Compound; Theory; Remark; Normal stiffness [GPa/nm]
bilayer SnO; r2SCAN+rVV10; this method failed a lab check: normal stiffness; 84.5